First-principles data

Calculations on gaseous ZrCl(OMe)3 (name: chlorotrimethoxozirconium) with binary-encounter-Bethe (BEB) theory on G0W0 levels//ωB97X-D3(BJ) (remark: not checked against measurements) yield a peak total electron-impact ionization cross section of 22.5 Å² and an electron energy at the peak of the ionization cross section of 79 eV.